Within RPBE on rescaled rev-vdW-DF2 geometries, an interstitial N atom beneath the θ-CuAl2(001) surface with Al termination (the most weakly bound atom of an adsorbed layer of 5.5 N atoms/nm² (4 per cell), with the others left on the surface, most stable site 2.15 to 4.3 Å deep) (remark: the same calculation in rev-vdW-DF2 missed its lab check on pure metals) is found to have an E − E(N on surface) of 0.70 eV.
Al/Sc-terminated Al3Sc(111) with N in a subsurface interstitial position (the most weakly bound atom of an adsorbed layer of 4.6 N atoms/nm² (4 per cell), with the others left on the surface, most stable site 2.15 to 4.3 Å deep) was studied in r2SCAN+rVV10 on rescaled rev-vdW-DF2 geometries (remark: the same calculation in rev-vdW-DF2 missed its lab check on pure metals), where its E − E(N on surface) equals 0.62 eV.
Within r2SCAN+rVV10 on rescaled rev-vdW-DF2 geometries, subsurface interstitial N under the Pt(111) surface (the most weakly bound atom of an adsorbed layer of 4.2 N atoms/nm² (2 per cell), with the others left on the surface, most stable site up to 2.15 Å deep) (remark: the same calculation in rev-vdW-DF2 missed its lab check on pure metals; reference state: metastable, as a structure with two adatoms bonded lies lower) is found to have an E − E(N on surface) of 0.58 eV.
interstitial N in the subsurface of Al-terminated RuAl(100) (the most weakly bound atom of an adsorbed layer of 9.8 N atoms/nm² (7 per cell), with the others left on the surface, most stable site 2.15 to 4.3 Å deep) was studied in r2SCAN+rVV10 on rescaled rev-vdW-DF2 geometries (remark: the same calculation in rev-vdW-DF2 missed its lab check on pure metals), where its E − E(N on surface) equals 1.46 eV.
Within r2SCAN+rVV10 on rescaled rev-vdW-DF2 geometries, interstitial N in the Mo(110) subsurface (the most weakly bound atom of an adsorbed layer of 5.3 N atoms/nm² (3 per cell), with the others left on the surface, most stable site up to 2.15 Å deep) (remark: the same calculation in rev-vdW-DF2 missed its lab check on pure metals) is found to have an E − E(N on surface) of 1.45 eV.
interstitial N in the Rh(111) subsurface (the most weakly bound atom of an adsorbed layer of 5.3 N atoms/nm² (3 per cell), with the others left on the surface, most stable site 2.15 to 4.3 Å deep) was studied in rev-vdW-DF2 (remark: this method missed its lab check on pure metals), where its E − E(N on surface) equals 1.84 eV.
Within rev-vdW-DF2, interstitial N in the Ru(0001) subsurface (the most weakly bound atom of an adsorbed layer of 5.2 N atoms/nm² (3 per cell), with the others left on the surface, most stable site 2.15 to 4.3 Å deep) (remark: this method missed its lab check on pure metals) is found to have an E − E(N on surface) of 2.18 eV.
Within rev-vdW-DF2, N at a subsurface interstitial site of Si-terminated C54-TiSi2(111) (axes a < b < c, the most weakly bound atom of an adsorbed layer of 4.4 N atoms/nm² (3 per cell), with the others left on the surface, most stable site 2.15 to 4.3 Å deep) (remark: this method missed its lab check on pure metals; the clean surface is partly reconstructed) is found to have an E − E(N on surface) of 1.79 eV.